tetragonal C2 Si1 Ti1 in P$\bar{4}$m2 by DFT-PBEsol -> ΔE$_f$ -0.04 eV atom⁻¹